DFT results

Crystal & Functional & Remark & Thermodynamic threshold energy at 0 K [eV] \\
\hline
the gas-phase dissociative ionization e⁻ + Re(O)Me → ReMe + O⁺ + 2 e⁻ & PBE0-D3(BJ)//ωB97X-D3(BJ) & not checked against measurements; includes a large, rough spin-orbit shift & 20.25 \\
gas-phase ion-pair formation e⁻ + SnF4(NMe3) → SnF4⁻ + NMe3⁺ + e⁻ & r2SCAN-D4//ωB97X-D3(BJ) & not checked against measurements & 6.43 \\